Calculated properties

InGaZnO₄ in the amorphous state, one N2 molecule
functional: PBE0-D3(BJ) on r2SCAN+rVV10 geometries
remark: not checked against measurements; a learned potential made the glass
solution energy at the lowest site (from the free gas, negative if bound, median over 5 cells): 1.26 eV